DFT results

formula	space group	case	theory	remark	PL FWHM (300 K, electron capture, initial charge 0) [eV]
Al4GeO8	C2/m	Mg on Al's site, site 4i at 0.24 0 0.64	r2SCAN with HSE06 band edges	further charges may be stable	0.78